Relaxed structures from a DFT study of the reaction WF4* → WF3* + F* (further dissociation; following WF6 → WF5* + F* and then WF5* → WF4* + F*; the grafted W is bonded to four W of the surface) on bare W(110)

They can include metastable forms and reference structures, such as a clean host or a free molecule. Learned potentials proposed many of the starting structures, and made any amorphous part.

A slab (F6W65), relaxed in r2SCAN+rVV10 with the first 32 atoms held:
71
Lattice="10.9511 0 0 -3.6504 10.3248 0 0 0 22.5" pbc="T T F"
W 0.913 1.291 6
W 3.65 1.291 6
W 6.388 1.291 6
W 9.126 1.291 6
W 0 3.872 6
W 2.738 3.872 6
W 5.476 3.872 6
W 8.213 3.872 6
W -0.913 6.453 6
W 1.825 6.453 6
W 4.563 6.453 6
W 7.301 6.453 6
W -1.825 9.034 6
W 0.913 9.034 6
W 3.65 9.034 6
W 6.388 9.034 6
W 0 0 8.235
W 2.738 0 8.235
W 5.476 0 8.235
W 8.213 0 8.235
W -0.913 2.581 8.235
W 1.825 2.581 8.235
W 4.563 2.581 8.235
W 7.301 2.581 8.235
W -1.825 5.162 8.235
W 0.913 5.162 8.235
W 3.65 5.162 8.235
W 6.388 5.162 8.235
W -2.738 7.744 8.235
W 0 7.744 8.235
W 2.738 7.744 8.235
W 5.476 7.744 8.235
W 0.033 3.894 10.444
W 3.614 9.014 10.441
W 0.916 1.295 10.494
W 3.652 1.289 10.524
W 6.383 1.287 10.497
W 9.126 1.291 10.454
W 2.762 3.864 10.492
W 5.487 3.87 10.48
W 8.229 3.874 10.466
W 7.302 6.449 10.461
W -0.915 6.46 10.461
W 1.833 6.45 10.494
W 4.557 6.451 10.487
W -1.844 9.039 10.48
W 0.903 9.035 10.485
W 6.37 9.031 10.472
W -0.873 2.607 12.623
W 0.879 5.123 12.585
W -1.833 5.194 12.62
W 6.4 5.186 12.62
W -2.733 7.734 12.623
W -0.032 7.748 12.623
W 5.527 7.738 12.599
W 4.517 10.29 12.618
W 1.804 2.584 12.686
W 7.383 2.62 12.733
W 4.607 2.663 12.679
W 3.717 5.151 12.689
W 2.685 7.763 12.678
W -0.97 10.26 12.687
W 1.847 10.288 12.692
W 7.219 10.308 12.735
F 4.95 1.289 14.239
F 2.366 1.28 14.267
F 3.166 6.459 14.278
W 9.119 1.287 14.61
F 10.752 0.144 14.861
F 7.488 2.44 14.855
F 9.117 1.297 16.506

A slab (F6W65), relaxed in r2SCAN+rVV10 with the first 32 atoms held:
71
Lattice="10.9511 0 0 -3.6504 10.3248 0 0 0 22.5" pbc="T T F"
W 0.913 1.291 6
W 3.65 1.291 6
W 6.388 1.291 6
W 9.126 1.291 6
W 0 3.872 6
W 2.738 3.872 6
W 5.476 3.872 6
W 8.213 3.872 6
W -0.913 6.453 6
W 1.825 6.453 6
W 4.563 6.453 6
W 7.301 6.453 6
W -1.825 9.034 6
W 0.913 9.034 6
W 3.65 9.034 6
W 6.388 9.034 6
W 0 0 8.235
W 2.738 0 8.235
W 5.476 0 8.235
W 8.213 0 8.235
W -0.913 2.581 8.235
W 1.825 2.581 8.235
W 4.563 2.581 8.235
W 7.301 2.581 8.235
W -1.825 5.162 8.235
W 0.913 5.162 8.235
W 3.65 5.162 8.235
W 6.388 5.162 8.235
W -2.738 7.744 8.235
W 0 7.744 8.235
W 2.738 7.744 8.235
W 5.476 7.744 8.235
W 9.128 1.288 10.449
W 0.03 3.897 10.435
W 3.621 9.012 10.437
W 0.914 1.303 10.484
W 3.653 1.294 10.521
W 6.388 1.286 10.498
W 2.757 3.871 10.486
W 5.494 3.863 10.483
W 8.233 3.873 10.467
W 4.563 6.448 10.472
W 7.299 6.448 10.463
W -0.941 6.476 10.49
W 1.823 6.453 10.476
W -1.847 9.042 10.486
W 0.897 9.037 10.478
W 6.398 9.012 10.488
W -0.866 2.617 12.616
W 3.669 5.149 12.635
W -1.822 5.182 12.615
W 0.931 5.152 12.609
W 6.395 5.158 12.607
W 5.456 7.691 12.611
W -0.01 7.772 12.616
W 2.714 7.76 12.611
W -0.937 10.285 12.646
W 4.519 10.28 12.616
W 1.814 2.603 12.692
W 4.615 2.642 12.691
W 7.387 2.608 12.733
W 1.839 10.31 12.7
W 7.222 10.307 12.707
W 8.192 7.72 12.89
F 2.348 1.294 14.252
F 4.968 1.3 14.27
W 9.149 1.276 14.598
F 10.77 0.11 14.828
F -2.74 7.78 14.762
F 7.515 2.421 14.855
F 9.171 1.286 16.491

A slab (F6W65), relaxed in r2SCAN+rVV10 with the first 32 atoms held:
71
Lattice="10.9511 0 0 -3.6504 10.3248 0 0 0 22.5" pbc="T T F"
W 0.913 1.291 6
W 3.65 1.291 6
W 6.388 1.291 6
W 9.126 1.291 6
W 0 3.872 6
W 2.738 3.872 6
W 5.476 3.872 6
W 8.213 3.872 6
W -0.913 6.453 6
W 1.825 6.453 6
W 4.563 6.453 6
W 7.301 6.453 6
W -1.825 9.034 6
W 0.913 9.034 6
W 3.65 9.034 6
W 6.388 9.034 6
W 0 0 8.235
W 2.738 0 8.235
W 5.476 0 8.235
W 8.213 0 8.235
W -0.913 2.581 8.235
W 1.825 2.581 8.235
W 4.563 2.581 8.235
W 7.301 2.581 8.235
W -1.825 5.162 8.235
W 0.913 5.162 8.235
W 3.65 5.162 8.235
W 6.388 5.162 8.235
W -2.738 7.744 8.235
W 0 7.744 8.235
W 2.738 7.744 8.235
W 5.476 7.744 8.235
W 9.123 1.293 10.444
W 0.032 3.895 10.438
W 3.626 9.005 10.444
W 0.919 1.302 10.483
W 3.654 1.293 10.522
W 6.388 1.283 10.495
W 2.755 3.869 10.484
W 5.495 3.866 10.485
W 8.234 3.876 10.455
W 4.555 6.449 10.471
W -0.921 6.468 10.474
W 1.821 6.455 10.48
W 7.295 6.462 10.492
W -1.843 9.035 10.491
W 0.894 9.038 10.486
W 6.374 9.026 10.492
W -0.874 2.621 12.611
W 6.398 5.119 12.597
W -1.834 5.19 12.62
W 0.927 5.154 12.613
W 3.669 5.152 12.628
W -0.046 7.765 12.64
W 2.732 7.752 12.611
W 4.518 10.288 12.613
W 10.902 0.036 12.682
W 1.821 2.603 12.692
W 4.605 2.634 12.686
W 7.392 2.604 12.73
W 5.439 7.722 12.7
W 8.218 7.697 12.698
W -0.952 10.282 12.678
W 1.839 10.301 12.697
F 2.356 1.296 14.269
F 4.968 1.296 14.267
F 6.813 7.783 14.293
W 9.135 1.265 14.594
F 10.779 0.125 14.807
F 7.505 2.411 14.857
F 9.133 1.218 16.488
